DFT results

cubic yttrium oxide, pair made of a Ca atom occupying an Y lattice site and a Ca atom occupying an Y lattice site (Ca_Y–Ca_Y), charge -1, spin 1/2, on the Y site with 6 O at a mean 2.28 Å and the Y site with 6 O at a mean 2.28 Å, about C1 symmetry, nucleus: Ca with 6 O at 2.24 to 2.63 Å, part of the defect, 2.63 Å from the atom with the most spin / r2SCAN on HSE06 geometries (remark: this charge is never the stable one; the isotropic part lacks core polarization) / ⁴³Ca Fermi-contact hyperfine constant 4.67 MHz / anisotropic ⁴³Ca hyperfine constant b (A∥ = a + 2b) -0.83 MHz